[RPBE//rev-vdW-DF2] MoO2(acac)2 adsorbed on Mo(110) precovered with 5.7 CH3 per nm², 1.75 nm² cell, acac: acetylacetonate (remark: the same calculation in rev-vdW-DF2 missed its lab check on clean surfaces; an adsorbed state may be short-lived): change in adsorption energy from the clean surface (positive if weaker) = 2.59 eV
[r2SCAN on HSE06 geometries] wurtzite GaN, complex of Li at the Ga position and Mn at the Ga position, charge 0, spin 1, about Cs symmetry, nucleus: Ga with 4 N at 1.87 to 2.04 Å, 3.21 Å from the atom with the most spin, mean of 2 alike: quadrupole coupling eQVzz/h of ⁶⁹Ga = -27.7 MHz, net spin on the atom (in its Voronoi cell) = 0.008 electrons
[PBEsol on HSE06 geometries] 4H-SiC, complex of B at the C position and Sc at the Si position, 4H polytype, charge -1, spin 1/2, on the hexagonal site of C and the quasi-cubic site of Si, about Cs symmetry, nucleus: Si with 3 C at 1.88 to 1.89 Å and 1 B at 1.91 Å, 1.91 Å from the atom with the most spin: net spin on the atom (in its Voronoi cell) = 0.025 electrons
[r2SCAN+rVV10] bare β-Ga2O3(010), C atom (bonded to 3 H and N; 2.3 Å above the adsorbate-free surface's top heavy atom) of intact adsorbed HfCp(NMe2)3, coverage 0.73 per nm² (remark: the surface is metastable, as it has a lower form; partly dissociated, with a bond stretched by over 18%; a bond of the surface opens): bond length C-H = 1.09 Å, bond length C-N = 1.49 Å
[DD-PBE0 on HSE06 geometries] cubic C [Fd-3m], complex of O on a lattice site and O on a lattice site, charge +1, spin 1/2, about Cs symmetry, nucleus: O with 3 C at 1.50 to 1.53 Å, part of the defect, 2.99 Å from the atom with the most spin: isotropic ¹⁷O hyperfine coupling a = -17.2 MHz, axial ¹⁷O hyperfine coupling b (A∥ = a + 2b) = -0.45 MHz, quadrupole coupling eQVzz/h of ¹⁷O = 15.6 MHz, net spin on the atom (in its Voronoi cell) = 0.003 electrons
[HSE06 on r2SCAN+rVV10 geometries] wurtzite AlN with Ca on 8.33% of the cation sites and Sn on 8.33% of the cation sites, stress-free, one quasi-random Al40Ca4Sn4N48 cell, lowest unconstrained path found for polarization reversal in 48 formula units: calculated band gap (at the transition state) = 3.4 eV
[HSE06] cubic Y2O3 [Ia-3], complex of Zr at the Y position and a H interstitial defect, charge -1, spin 1/2, on the Y site with 6 O at a mean 2.28 Å, about C1 symmetry, nucleus: Y with 6 O at 2.25 to 2.36 Å, 3.78 Å from the atom with the most spin (remark: hardly checked against measurements for such a metal; the isotropic part lacks core polarization): principal ⁸⁹Y hyperfine value (smallest in size) = -1.06 MHz, principal ⁸⁹Y hyperfine value (middle in size) = -1.44 MHz, principal ⁸⁹Y hyperfine value (largest in size) = -5.38 MHz
[LAK on r2SCAN geometries] amorphous In-Ga oxide (In:Ga = 1:2), O atom (neighbours Ga at 1.82 Å (which has 4 O), Ga at 1.83 Å (4 O), In at 2.55 Å (5 O); 2.4 Å from the defect) at interstitial H (charge -1; as H on metal; nearest metals Ga at 1.8 Å, In at 2.0 Å, In at 2.1 Å, Ga at 3.0 Å and Ga at 3.6 Å) (remark: such values missed their lab check; a learned potential made the glass; usually not the lowest form at this charge): quadrupole coupling C_Q of ¹⁷O = 5.91 MHz, field-gradient asymmetry η = 0.49
[r²SCAN] amorphous In-Ga-Zn-O (In:Ga:Zn = 2:3:1), O atom (neighbours Ga at 1.89 Å (which has 4 O), Ga at 1.92 Å (4 O), Zn at 2.10 Å (4 O); 1.84 Å from the defect) at an O vacancy holding one H (charge +1; as H on metal; the missing O was bonded to 2 Ga and 1 Zn; nearest metals Ga at 1.7 Å, Zn at 2.2 Å, Ga at 2.2 Å, Zn at 2.8 Å and Ga at 3.2 Å) (remark: such values missed their lab check; a learned potential made the glass; includes a lasting rearrangement of the glass): quadrupole coupling C_Q of ¹⁷O = 3.86 MHz, field-gradient asymmetry η = 0.34
[optB88-vdW//rev-vdW-DF2] reaction Ni(dmap)2* → Ni(dmap)* + dmap* on Al/Ni-terminated NiAl(110) precovered with 1.8 dmap per nm², 1.64 nm² cell, dmap: 1-dimethylamino-2-propoxide (remark: the same calculation in rev-vdW-DF2 missed its lab check on clean surfaces' barriers; the layer rearranges into a higher form than its reference, and a lower one may exist; the search may have missed a lower arrangement of the layer; the clean surface was searched harder than the layer; DFT didn't follow the whole path; it binds differently on the clean surface; the clean surface's value is doubtful): energy of the transition state less that on the clean surface, both relative to the gas = 1.32 eV
[r²SCAN] Ga dangling bond (backed by two As and one O) with Si in place of the Ga near the interface of Al2O3 on cation-terminated In0.5Ga0.5As(001), within In0.5Ga0.5As at 0.3 Å from interface 2, formed by Al2O3 and the lower In0.5Ga0.5As(001) surface ending in a cation plane (remark: one site in one model; the same calculation in HSE06 missed its lab check): transition level above valence band of In0.5Ga0.5As (+2/+1) = 0.05 eV
[rev-vdW-DF2] ZrI4* + AlI2* → AlI3* + ZrI3* on the Al-terminated (110) surface of D0₂₃ ZrAl3 (remark: this method puts whole depositions too far uphill): reaction energy (each species adsorbed separately) = 0.35 eV
[r²SCAN] monoclinic ZrO2, complex of Ta at the Zr position and an O vacancy defect, charge +1, on the O site with 4 Zr at 2.15 to 2.27 Å, atom: O with 1 Ta at 1.94 Å and 2 Zr at 2.15 to 2.18 Å, 1.9 Å from the defect (remark: the vacancy's electrons may be shared out unevenly): Bader charge of O (ground state) = -1.27 e, change in the Bader charge of O (from the perfect crystal) = 0.03 e
[r2SCAN+rVV10] otherwise clean Ge(111)-2×2 with adatoms, reaction CH3* + H* → CH4(g) (recombinative desorption) at an adatom and the nearest rest atom (Ge-CH3 and Sn-H), 1.66 nm² cell: zero-point correction to the activation barrier = -0.07 eV, zero-point correction to the reaction energy (to the separated products) = 0.04 eV
[HSE06-D3(BJ)//r2SCAN+rVV10] amorphous SiO2 with 1.4 free OH per nm², etch step (*O)3Si(OH) + HF(g) → (*O)2SiF(OH) + *OH (HF breaking the Si-O back bond, with a neighbouring group of the surface as the proton's relay), at the Si that starts bonded to O at 1.62, O at 1.64, O at 1.64 and O at 1.66 Å, whose 1.64 Å bond breaks, 1.45 nm² cell (remark: not checked against measurements; one patch of a glass that a learned potential made; one site of one small amorphous model; other bonds change too; the surface is metastable, as it has a lower form): reaction energy (from the separated reactants to the product) = -0.99 eV
[r2SCAN+rVV10] fluorinated wurtzite ZnO (10-10) surface with an F coverage of 11.9 nm⁻², ligand transfer F* + HfCl4 → Cl* + HfFCl3, which hands Cl to a top Zn atom (originally bonded to 4 F and 1 O), surface area of 1.34 nm² per cell (remark: the surface is metastable, as it has a lower form): length of the new Cl-Zn bond in the product = 2.29 Å